First-principles data

[RPBE] Sn₂PtS₄Se₂, Sb replacing Se in a sheet, on 1 of 6 sublattice sites: largest spin moment on one atom = 0.281 μB
[DFT (PBEsol)] sulvanite-type copper tantalum sulfide in P4̄3m, neutral interstitial H atom, 32-atom simulation cell: net spin moment of the cell = 1 μB, largest spin moment on one atom = 0.312 μB
[PBE0@PBE] α-potassium acid fluoride (100) in I4/mcm, slab thickness = 5.6 Å: computed smallest direct gap = 9.815 eV
[r2SCAN meta-GGA] In₂GaAlP₄ in P4̄m2, Cd replacing Al, on 1 of 4 sublattice sites: lattice constant a = 4.012 Å, lattice constant c = 11.53 Å, mean distance from the doped site to its 4 nearest neighbours = 2.541 Å, change in volume per atom = 1.307 %